crystal & space group & case & theory & result \\
\hline
Ni₅V & C2/m & +1% axial strain in the [001] direction & DFT-PBEsol & density of states within about 0.2 eV of the Fermi level 1.037 states/eV per atom; energy relative to the unstrained cell 0.866 meV/atom; uniaxial stress, positive in tension 2.549 GPa \\
Zn₆ScMg₂ & P6/mmm & with the lattice vectors of Mg₂TiZn₆ & vdW-DF & density of states within about 0.2 eV of the Fermi level 0.461 states/eV per atom \\
AlB₃As₄ & R3m & pressurized to 8 GPa & TPSS & density of states within about 0.2 eV of the Fermi level 0.075 states/eV per atom \\
Hf2V2C3 & I4/mmm & - & r2SCAN+SOC & density of states within about 0.2 eV of the Fermi level 0.691 states/eV per atom \\